lorenzenite (Na$_{2}$Ti$_{2}$Si$_{2}$O$_{9}$)
functional: r2SCAN
Ti 3d electron count per atom (filled states): 1.9
mean energy of the filled titanium 3d states measured from the valence band edge: -2.61 eV
Si 3p electron count per atom (filled states): 0.9
mean energy of the filled silicon 3p states measured from the valence band edge: -4.37 eV
O 2p electron count per atom (filled states): 5.1
mean energy of the filled oxygen 2p states measured from the valence band edge: -2.20 eV

LiCuTe [P4/nmm]
functional: r2SCAN
Cu 3d electron count per atom (filled states): 9.9
mean energy of the filled copper 3d states measured from the valence band edge: -2.81 eV
Te 5s electron count per atom (filled states): 1.8
mean energy of the filled tellurium 5s states measured from the valence band edge: -12.00 eV
Te 5p electron count per atom (filled states): 5.0
mean energy of the filled tellurium 5p states measured from the valence band edge: -3.53 eV

CsKBa$_{2}$I$_{6}$ [R3, rhombohedral]
functional: r2SCAN+rVV10
Cs 5p electron count per atom (filled states): 6.0
mean energy of the filled cesium 5p states measured from the valence band edge: -6.90 eV
K 3p electron count per atom (filled states): 6.0
mean energy of the filled potassium 3p states measured from the valence band edge: -12.37 eV
Ba 5p electron count per atom (filled states): 6.0
mean energy of the filled barium 5p states measured from the valence band edge: -11.86 eV

CuSn(PO4)2 [P21/m]
functional: r2SCAN+U
Cu 3d electron count per atom (filled states): 9.2
mean energy of the filled copper 3d states measured from the valence band edge: -2.83 eV
Sn 5s electron count per atom (filled states): 0.6
mean energy of the filled tin 5s states measured from the valence band edge: -8.01 eV
Sn 5p electron count per atom (filled states): 0.9
mean energy of the filled tin 5p states measured from the valence band edge: -5.41 eV

LaMg2Al2 [I4/mmm]
functional: r2SCAN
La 5d electron count per atom (filled states): 2.3
lanthanum 5d band centre (filled states only, Fermi level at zero): -1.61 eV
La 4f electron count per atom (filled states): 0.1
lanthanum 4f band centre (filled states only, Fermi level at zero): -1.23 eV
Al 3p electron count per atom (filled states): 2.9
aluminum 3p band centre (filled states only, Fermi level at zero): -1.84 eV

Y5In2O2 [Imma]
functional: r2SCAN
O 2p electron count per atom (filled states): 4.9
oxygen 2p band centre (filled states only, Fermi level at zero): -6.18 eV

Ni6GaAs [P4/mmm]
functional: r2SCAN
As 4s electron count per atom (filled states): 1.7
arsenic 4s band centre (filled states only, Fermi level at zero): -12.66 eV
As 4p electron count per atom (filled states): 3.6
arsenic 4p band centre (filled states only, Fermi level at zero): -5.87 eV

Ba$_{2}$ZnSb [Amm2, orthorhombic]
functional: r2SCAN+rVV10
Ba 5p electron count per atom (filled states): 6.0
barium 5p band centre (filled states only, Fermi level at zero): -14.35 eV
Zn 3d electron count per atom (filled states): 10
zinc 3d band centre (filled states only, Fermi level at zero): -7.32 eV
Sb 5s electron count per atom (filled states): 1.8
antimony 5s band centre (filled states only, Fermi level at zero): -9.27 eV

barium aluminum oxide [P2$_{1}$2$_{1}$2$_{1}$, orthorhombic]
functional: r2SCAN
Ba 5p electron count per atom (filled states): 5.9
mean energy of the filled barium 5p states measured from the valence band edge: -10.35 eV
Al 3p electron count per atom (filled states): 0.7
mean energy of the filled aluminum 3p states measured from the valence band edge: -2.83 eV
O 2p electron count per atom (filled states): 5.3
mean energy of the filled oxygen 2p states measured from the valence band edge: -1.80 eV

CeBS3 [Pna21]
functional: r2SCAN
Ce 5d electron count per atom (filled states): 1.6
Ce 4f electron count per atom (filled states): 1.2
mean energy of the filled cerium 4f states measured from the valence band edge: -0.22 eV
B 2p electron count per atom (filled states): 2.2
S 3p electron count per atom (filled states): 4.5
mean energy of the filled sulfur 3p states measured from the valence band edge: -3.27 eV

PbGeTe2 [R-3m]
functional: r2SCAN+rVV10
Te 5s electron count per atom (filled states): 1.8
mean energy of the filled tellurium 5s states measured from the valence band edge: -11.07 eV
Te 5p electron count per atom (filled states): 4.3
mean energy of the filled tellurium 5p states measured from the valence band edge: -2.53 eV

Mo$_{3}$Rh$_{3}$Pd$_{2}$ [Immm, orthorhombic]
functional: r2SCAN
Mo 4d electron count per atom (filled states): 5.1
molybdenum 4d band centre (filled states only, Fermi level at zero): -2.91 eV
Rh 4d electron count per atom (filled states): 8.2
rhodium 4d band centre (filled states only, Fermi level at zero): -3.20 eV
Pd 4d electron count per atom (filled states): 9.2
palladium 4d band centre (filled states only, Fermi level at zero): -3.56 eV

Sm$_{3}$ReO$_{7}$ [Amm2, orthorhombic]
functional: r2SCAN
Sm 5d electron count per atom (filled states): 1.2
mean energy of the filled samarium 5d states measured from the valence band edge: -4.45 eV
Re 5d electron count per atom (filled states): 4.3
mean energy of the filled rhenium 5d states measured from the valence band edge: -4.80 eV
O 2p electron count per atom (filled states): 4.9
mean energy of the filled oxygen 2p states measured from the valence band edge: -4.14 eV

C24H10Br2F8N4 [P-1]
functional: r2SCAN+rVV10
Br 4p electron count per atom (filled states): 4.9
mean energy of the filled bromine 4p states measured from the valence band edge: -2.47 eV
F 2p electron count per atom (filled states): 5.2
mean energy of the filled fluorine 2p states measured from the valence band edge: -6.38 eV

TiTaNi4 [P4/mmm]
functional: r2SCAN
Ti 3d electron count per atom (filled states): 2.9
titanium 3d band centre (filled states only, Fermi level at zero): -2.08 eV
Ta 5d electron count per atom (filled states): 4.1
tantalum 5d band centre (filled states only, Fermi level at zero): -3.15 eV
Ni 3d electron count per atom (filled states): 8.8
nickel 3d band centre (filled states only, Fermi level at zero): -1.96 eV

Y$_{3}$InO [C2/c, monoclinic]
functional: r2SCAN
O 2p electron count per atom (filled states): 4.9
oxygen 2p band centre (filled states only, Fermi level at zero): -6.04 eV

C$_{6}$H$_{10}$ClN$_{3}$ [C2/c, monoclinic]
functional: r2SCAN+rVV10
C 2p electron count per atom (filled states): 2.6
mean energy of the filled carbon 2p states measured from the valence band edge: -4.93 eV
H 1s electron count per atom (filled states): 0.6
mean energy of the filled hydrogen 1s states measured from the valence band edge: -5.44 eV
N 2p electron count per atom (filled states): 3.8
mean energy of the filled nitrogen 2p states measured from the valence band edge: -4.99 eV

NiTi$_{3}$V$_{2}$(PO$_{4}$)$_{6}$ [R3, rhombohedral]
functional: r2SCAN+U
P 3p electron count per atom (filled states): 1.0
mean energy of the filled phosphorus 3p states measured from the valence band edge: -7.44 eV
O 2p electron count per atom (filled states): 5.0
mean energy of the filled oxygen 2p states measured from the valence band edge: -5.22 eV

Sc3Pd4Ge4 [Immm]
functional: r2SCAN
Sc 3d electron count per atom (filled states): 1.8
scandium 3d band centre (filled states only, Fermi level at zero): -2.12 eV
Pd 4d electron count per atom (filled states): 9.2
palladium 4d band centre (filled states only, Fermi level at zero): -3.83 eV
Ge 4s electron count per atom (filled states): 1.4
germanium 4s band centre (filled states only, Fermi level at zero): -9.23 eV

KTl$_{2}$MoF$_{6}$ [Fm$\bar{3}$m, cubic]
functional: r2SCAN+U
Mo 4d electron count per atom (filled states): 3.9
mean energy of the filled molybdenum 4d states measured from the valence band edge: -2.42 eV
F 2p electron count per atom (filled states): 5.7
mean energy of the filled fluorine 2p states measured from the valence band edge: -4.22 eV

ZnGa4Al [C2/c]
functional: r2SCAN
Al 3p electron count per atom (filled states): 1.9
aluminum 3p band centre (filled states only, Fermi level at zero): -4.70 eV

GdPd$_{2}$Cd [P6$_{3}$/mmc, hexagonal]
functional: r2SCAN
Cd 4d electron count per atom (filled states): 9.9
cadmium 4d band centre (filled states only, Fermi level at zero): -9.05 eV

HfZrTiNi$_{3}$PdAs$_{4}$ [Pm, monoclinic]
functional: r2SCAN
Ni 3d electron count per atom (filled states): 8.9
nickel 3d band centre (filled states only, Fermi level at zero): -2.22 eV
Pd 4d electron count per atom (filled states): 9.1
palladium 4d band centre (filled states only, Fermi level at zero): -3.96 eV
As 4s electron count per atom (filled states): 1.6
arsenic 4s band centre (filled states only, Fermi level at zero): -12.23 eV

(C$_{6}$H$_{4}$S$_{4}$)(C$_{6}$O$_{2}$I$_{4}$) [P$\bar{1}$, triclinic]
functional: r2SCAN+rVV10
S 3p electron count per atom (filled states): 3.7
mean energy of the filled sulfur 3p states measured from the valence band edge: -5.19 eV
I 5p electron count per atom (filled states): 4.9
mean energy of the filled iodine 5p states measured from the valence band edge: -2.91 eV

Ta$_{2}$BC [Cmcm, orthorhombic]
functional: r2SCAN
Ta 5d electron count per atom (filled states): 3.9
tantalum 5d band centre (filled states only, Fermi level at zero): -4.06 eV
B 2p electron count per atom (filled states): 2.6
boron 2p band centre (filled states only, Fermi level at zero): -4.88 eV
C 2p electron count per atom (filled states): 3.3
carbon 2p band centre (filled states only, Fermi level at zero): -5.07 eV

Cs2Pt3US6 [Fmmm]
functional: r2SCAN+rVV10
Cs 5p electron count per atom (filled states): 6.0
mean energy of the filled cesium 5p states measured from the valence band edge: -8.73 eV
Pt 5d electron count per atom (filled states): 8.6
mean energy of the filled platinum 5d states measured from the valence band edge: -3.31 eV
U 6d electron count per atom (filled states): 2.5
U 5f electron count per atom (filled states): 2.8

In2Sn3F8 [C2/c]
functional: r2SCAN+rVV10
Sn 5p electron count per atom (filled states): 1.0
mean energy of the filled tin 5p states measured from the valence band edge: -3.62 eV
F 2p electron count per atom (filled states): 5.6
mean energy of the filled fluorine 2p states measured from the valence band edge: -4.60 eV

BaNiAs [Pnma, orthorhombic]
functional: r2SCAN+rVV10
Ba 5p electron count per atom (filled states): 6.0
barium 5p band centre (filled states only, Fermi level at zero): -13.96 eV
Ni 3d electron count per atom (filled states): 9.0
nickel 3d band centre (filled states only, Fermi level at zero): -1.77 eV
As 4s electron count per atom (filled states): 1.7
arsenic 4s band centre (filled states only, Fermi level at zero): -11.09 eV

Ba$_{4}$RhGa$_{3}$ [Pmm2, orthorhombic]
functional: r2SCAN
Ba 5p electron count per atom (filled states): 5.9
barium 5p band centre (filled states only, Fermi level at zero): -14.16 eV
Rh 4d electron count per atom (filled states): 8.7
rhodium 4d band centre (filled states only, Fermi level at zero): -1.94 eV
Ga 4s electron count per atom (filled states): 1.4
gallium 4s band centre (filled states only, Fermi level at zero): -5.99 eV

BaBe2(AsO4)2 [P-3m1]
functional: r2SCAN
O 2p electron count per atom (filled states): 5.0
mean energy of the filled oxygen 2p states measured from the valence band edge: -2.32 eV

Bi$_{2}$(SeO$_{4}$)(TeO$_{3}$)$_{2}$ [C2/c, monoclinic]
functional: r2SCAN
Bi 6s electron count per atom (filled states): 1.8
mean energy of the filled bismuth 6s states measured from the valence band edge: -7.68 eV
Bi 6p electron count per atom (filled states): 1.3
mean energy of the filled bismuth 6p states measured from the valence band edge: -3.50 eV
Te 5s electron count per atom (filled states): 1.4
mean energy of the filled tellurium 5s states measured from the valence band edge: -7.69 eV

Sc$_{4}$TiAl$_{5}$ [P4/mmm, tetragonal]
functional: r2SCAN
Sc 3d electron count per atom (filled states): 2.0
scandium 3d band centre (filled states only, Fermi level at zero): -1.94 eV
Ti 3d electron count per atom (filled states): 3.0
titanium 3d band centre (filled states only, Fermi level at zero): -1.63 eV
Al 3p electron count per atom (filled states): 2.4
aluminum 3p band centre (filled states only, Fermi level at zero): -2.86 eV